VSbS3 [Pnma, No. 62] was studied in r2SCAN+rVV10, where its saturation magnetization equals 0.23 T.

Within r2SCAN, ZnPtLa [P-62m, No. 189] is found to have a La 5d contribution to N(EF) in states per eV per La atom of 1.03, a La 4f contribution to N(EF) in states per eV per La atom of 0.15, a Pt 5d contribution to N(EF) in states per eV per Pt atom of 0.18 and a Zn 3d contribution to N(EF) in states per eV per Zn atom of 0.008.